{"formula": "Sn4GeS4Se", "sg": "No. 8", "case": "neutral sulfur vacancy (V_{S}) (site 2 of 4), supercell size: 30 atoms, reference: pure elements", "xc": "LDA", "remark": "doubtful: it includes the strain energy of another functional's geometry", "formation energy [eV]": 2.31}
{"formula": "Y3AlN", "sg": "No. 63", "case": "neutral yttrium vacancy (V_{Y}) (15-fold site), supercell size: 30 atoms, reference: pure elements", "xc": "r²SCAN", "formation energy [eV]": 2.81}